## hydroxylated m-HfO2(-111) (2.3 terminal + 2.3 bridging OH nm⁻²) after 4.6 nm⁻² OH → F exchanges, one impact of a neutral 25 eV Ar atom, normal incidence, aimed 0.1 Å from the highest Hf atom, on a line passing 1.88 Å from an F 0.6 Å above the top and 0.10 Å from an Hf 0.4 Å below the top, slab at 0 K
r2SCAN molecular dynamics results
remark: the total energy wasn't well conserved; one trajectory, not a mean
peak recoil kinetic energy of any single O atom in the slab: 1.59 eV
peak recoil kinetic energy of any single Hf atom in the slab: 11.71 eV
peak recoil kinetic energy of any single F atom in the slab: 0.71 eV

## HfOF2 in the amorphous phase, reaction Hf(py)* + pyridine(g) → Hf(py)2* (py = pyridine) at a top Hf atom (originally bonded to 6 F), 1.39 nm² supercell
r2SCAN+rVV10 results
remark: not checked against measurements; a state may be metastable; one site of one small amorphous model
reaction energy ΔE for taking up the ligand: -1.86 eV

## amorphous In-Zn mixed oxide with a molar In-to-Zn ratio of 1:5, O atom (bonded to 4 Zn; 3.37 Å from the defect) at an O vacancy (charge 0; the missing O was bonded to 1 In and 3 Zn; nearest metals Zn at 1.7 Å, Zn at 1.7 Å, Zn at 1.7 Å, In at 2.5 Å and In at 3.4 Å)
DFT (r2SCAN) results
remark: not checked against measurements; a learned potential made the glass; with the core hole its sign may differ
initial-state O 1s core-level shift (CLS) from the mean O binding energy in the defect-free film: 0.33 eV
initial-state O 1s core-level binding energy shift relative to the same atom in the defect-free structure: 0.14 eV

## amorphous oxide with a metal composition of In:Ga:Zn = 2:3:1, Ga atom (bonded to 4 O; to 5 O without the defect; 2.17 Å from the defect) at an O vacancy (charge +2; the missing O was bonded to 1 In and 2 Ga; nearest metals Ga at 2.2 Å, In at 2.2 Å, Ga at 2.8 Å, Zn at 3.0 Å and In at 3.1 Å)
HSE06 on r2SCAN geometries results
remark: such values missed their lab check; a learned potential made the glass
⁷¹Ga quadrupole coupling constant (C_Q): 24.8 MHz